Computed values

When a (110)-oriented surface of B2 TiOs [No. 221] is calculated with RPBE (remark: on (110), nearest to Os and Ti), the energy of N2's fragments side by side in RPBE is -1.08 eV.
When a (111)-oriented surface of PuFeC2 [No. 38] is calculated with RPBE (remark: on the PuFe side of (111), nearest to C and Fe), the energy of N2's fragments side by side in RPBE is -0.78 eV.
We ran RPBE on a (111)-oriented surface of ThOs2B2 [No. 70] (remark: on (111), nearest to B and Os) and found that its energy of N2's fragments side by side in RPBE is -0.99 eV.